First-principles data

| crystal | symmetry | theory | calculated band gap [eV] |
|---|---|---|---|
| Sr4SiSe2 | Amm2 | DFT (r2SCAN) | 0.0 |